Computed values

Hf0.5Zr0.5O2 (polar orthorhombic Pca2₁) doped with Y on 6.25% of the cation sublattice and charge-balanced by vacancies on 1.56% of O sites, unstressed, disorder represented by a single Hf15Zr15Y2O63 quasirandom cell | r2SCAN+rVV10 | lattice parameter a: 5.262 Å | unit-cell edge b: 5.055 Å | c-axis lattice constant: 5.091 Å